Calculated properties

free-standing wz-GaN(0001) (bulk space group P6_3mc, thickness of 10 cation layers), 2×2 cell, 1 N³⁻ added on the positive face and 1 N³⁻ removed from the negative face per 35 Å² cell | r2SCAN+rVV10 (remark: not checked against measurements) | mean cation q_Bader (cation layer 7 from the +P face): 1.62 e | mean cation q_Bader (cation layer 8 from the +P face): 1.62 e | mean cation q_Bader (cation layer 9 from the +P face): 1.62 e | mean cation q_Bader (cation layer 10 from the +P face): 1.48 e
aqueous SiF3-OSiH3 + F⁻ reaction (Si–O cleavage, SiO2 cluster model), no additional explicit waters, 1 M etchant, associative pathway | DLPNO-CCSD(T)/CBS//B3LYP-D4 plus ωB97M-V/SMD solvation (remark: this method missed its lab check; rough, as its top isn't a saddle; with so few waters the barrier may be far off) | largest free energy barrier at 25 °C measured from the reactants or any preceding minimum: 142.3 kJ/mol | common logarithm of the transition-state theory (TST) rate per bond per second in 1 molar etchant at 25 °C: -12.1
monolayer MoS2 containing Cl_S substitutional defects at 1.4 nm⁻², recoil ejection of Cl from the surface, outermost Cl atom with 3 Cl-Mo bonds to the surface, recoil along the outward surface normal, 1.40 nm² cell, 0 K | r2SCAN molecular dynamics (remark: not checked against measurements; the fragment may still share charge with the slab where its flight was stopped) | outward E_kin of Cl after escape (estimate for 3.066 eV recoil): 0.04 eV
Ge, interstitial oxygen complexed with substitutional sulfur, charge-state-specific ground-state geometry | HSE06 | change in defect formation energy at -1.5% volumetric strain under hydrostatic deformation, charge state 0: 101 meV | change in defect formation energy at +1.5% volumetric strain under hydrostatic deformation, charge state 0: -105 meV | change in defect formation energy at -2% biaxial strain in the (001) plane, most favorable orientation, charge state 0: 121 meV | change in defect formation energy at +2% biaxial strain in the (001) plane, most favorable orientation, charge state 0: -228 meV | change in defect formation energy at -1% strain under uniaxial stress along [110] for charge state 0, most favorable orientation: -46 meV | change in defect formation energy at +1% strain under uniaxial stress along [110] for charge state 0, most favorable orientation: -141 meV